{"formula": "Bi2SSeTe", "sg": "Pm", "xc": "rev-vdW-DF2", "volume [Å³ per atom]": 30.0}
{"formula": "Ti2NbVPt12", "sg": "I4/mmm", "xc": "MACE-MPA-0 (machine-learned potential)", "volume [Å³ per atom]": 15.5}
{"formula": "MgSc2Ni", "sg": "P4/mmm", "case": "neutral H interstitial, cell size N_atoms = 32", "xc": "HSE06", "density of states within about 0.4 eV of the Fermi level [states/eV per atom]": 0.516}
{"formula": "CaYCu2Ga4", "sg": "Amm2", "xc": "LDA", "calculated band gap [eV]": 0.00}
{"formula": "ordered GaTe0.25Se0.25S0.5", "sg": "Pm", "xc": "HSE06+D3", "volume [Å³ per atom]": 25.2}
{"formula": "K2P3", "sg": "Fddd", "case": "neutral K interstitial, 40-atom cell, P-rich", "xc": "LDA", "remark": "doubtful: it includes the strain energy of another functional's geometry", "formation energy [eV]": 1.55}
{"formula": "BaAuSn(11-20) slab", "sg": "P-6m2", "case": "9.8 Å thick film", "xc": "SG4", "density of states within about 0.2 eV of the Fermi level [states/eV per atom]": 0.589}
{"formula": "CaPb4S5", "sg": "I4/m", "case": "neutral missing Pb atom, cell size N_atoms = 30", "xc": "r2SCAN", "mean outward shift of the defect site's first shell of neighbours [Å]": 0.107, "largest shift of a host atom [Å]": 0.169}
{"formula": "L12 AuCu3", "sg": "Pm-3m", "case": "Ag substituting for Cu, 1 in 24", "xc": "r2SCAN+rVV10", "substitution energy [eV]": 0.33}
{"formula": "PbCdSnS3", "sg": "P3m1", "case": "neutral S-on-Pb antisite, cell size N_atoms = 24", "xc": "HSE06", "mean outward shift of the defect site's first shell of neighbours [Å]": 0.212, "largest shift of a host atom [Å]": 0.631}
{"formula": "CoPd2", "sg": "Immm", "xc": "PET-OMat-S (machine-learned potential)", "bulk modulus [GPa]": 158}
{"formula": "KAlS2", "sg": "C2", "case": "substitutional Sn impurity at the Al site (site 2 of 2), 1 of 8 replaced", "xc": "mBJ", "net spin moment of the cell [μB]": 1, "largest spin moment on one atom [μB]": 0.260}
{"formula": "Cs3RbPd2H4", "sg": "Amm2", "xc": "HSE06", "formation energy [eV per atom]": -0.31}
{"formula": "Sn4As3Se", "sg": "Cmmm", "xc": "HSE06", "density of states within about 0.4 eV of the Fermi level [states/eV per atom]": 0.385}
{"formula": "Hf2Rh", "sg": "Fd-3m", "case": "Sc substituting for Hf (6-fold site), 1 in 16", "xc": "HSE06", "density of states within about 0.4 eV of the Fermi level [states/eV per atom]": 0.673}
{"formula": "Ti5Co4Al", "sg": "P4/mmm", "xc": "r2SCAN", "remark": "doubtful: it relaxed to a cell whose proportions differ from the given one's by over 8%", "net magnetic moment [μB per atom]": 0.47}
{"formula": "MoCrAs2P2", "sg": "Cm", "xc": "PET-OMat-S (machine-learned potential)", "formation energy [eV per atom]": -0.30}
{"formula": "LaIr2Ge2(1 0 0) slab", "sg": "P4/nmm", "case": "8.5 Å thick film", "xc": "LDA", "density of states within about 0.2 eV of the Fermi level [states/eV per atom]": 0.522}
{"formula": "Mg2RhBiO6", "sg": "R3", "case": "neutral missing Mg atom (site 2 of 2), cell size N_atoms = 40", "xc": "PBEsol", "calculated gap between filled and empty levels [eV]": 0.000}
{"formula": "Ta2WCu(1 1 0) slab", "sg": "P4/mmm", "case": "4.6 Å thick film", "xc": "PET-OMat-S (machine-learned potential)", "surface energy [J/m²]": 2.35}
{"formula": "PdNiIn2", "sg": "Fm-3m", "case": "neutral Pd-on-Ni antisite, relative to the pure elements, supercell of 32 atoms", "xc": "r2SCAN", "formation energy [eV]": -1.01}
{"formula": "Mg2Y3Ag(1 1 0) slab", "sg": "P4/mmm", "case": "10.4 Å thick film", "xc": "r2SCAN", "calculated band gap [eV]": 0.00}
{"formula": "ordered Cd0.8Hg0.2S0.8Se0.2", "sg": "Imm2", "xc": "PBEsol", "bulk modulus [GPa]": 59}
{"formula": "La2CoAlO6", "sg": "R-3", "case": "(11-20) surface, 10.7 Å film", "xc": "PBEsol", "calculated smallest direct gap [eV]": 0.386}